When an extra Al atom in amorphous Ta2N (relaxed from the largest voids, mean over sites) is calculated with RPBE on r2SCAN geometries (remark: the same calculation in r2SCAN missed its lab check; a learned potential made the glass; a lower path may be missing; other atoms move most in some hops; the glass settled further at some sites; an estimate, as the glass settled further at some sites; single hops understate the barrier to diffusion), the saddle-point energy of the lowest-barrier hop relative to bulk Al is 2.08 eV.

We ran PBEsol on r2SCAN geometries on an B atom inserted into amorphous Ta36Si14N50 (optimized from starting points in the largest free-volume pockets, avg. over sites) (remark: the same calculation in r2SCAN missed its lab check; a learned potential made the glass; the glass settled further at some sites; an estimate, as the glass settled further at some sites; single hops understate the barrier to diffusion) and found that its saddle-point energy of the lowest-barrier hop relative to bulk B is 1.21 eV.

We ran RPBE on r2SCAN geometries on an P atom inserted into amorphous Ta36Si14N50 (optimized from starting points in the largest free-volume pockets, avg. over sites) (remark: the same calculation in r2SCAN missed its lab check; a learned potential made the glass; the glass settled further at some sites; an estimate, as the glass settled further at some sites; single hops understate the barrier to diffusion) and found that its saddle-point energy of the lowest-barrier hop relative to bulk P is 1.65 eV.

When an extra Zr atom in amorphous Ru80P20 (relaxed from the largest voids, mean over sites) is calculated with RPBE on r2SCAN geometries (remark: not checked against measurements; a learned potential made the glass; other atoms move most in some hops), the saddle-point energy of the lowest-barrier hop relative to bulk Zr is 1.09 eV.

When an Ta atom inserted into amorphous Ta4N5 (optimized from starting points in the largest free-volume pockets, avg. over sites) is calculated with RPBE on r2SCAN geometries (remark: the same calculation in r2SCAN missed its lab check; a learned potential made the glass; the glass settled further at some sites; an estimate, as the glass settled further at some sites; single hops understate the barrier to diffusion), the saddle-point energy of the lowest-barrier hop relative to bulk Ta is 1.70 eV.

When an extra B atom in amorphous Ta2N (relaxed from the largest voids, mean over sites) is calculated with r2SCAN (remark: this method missed its lab check; a learned potential made the glass; some hops end in hardly any well; an estimate, as the glass settled further at some sites; single hops understate the barrier to diffusion), the saddle-point energy of the lowest-barrier hop relative to bulk B is 0.84 eV.

We ran r2SCAN on an In atom inserted into amorphous W2C (optimized from starting points in the largest free-volume pockets, avg. over sites) (remark: this method missed its lab check; a learned potential made the glass; an estimate, as the glass settled further at some sites; single hops understate the barrier to diffusion) and found that its saddle-point energy of the lowest-barrier hop relative to bulk In is 4.72 eV.

We ran PBEsol on r2SCAN geometries on an Nb atom inserted into amorphous Cu50Zr50 (optimized from starting points in the largest free-volume pockets, avg. over sites) (remark: not checked against measurements; a learned potential made the glass; other atoms move most in some hops) and found that its saddle-point energy of the lowest-barrier hop relative to bulk Nb is 1.76 eV.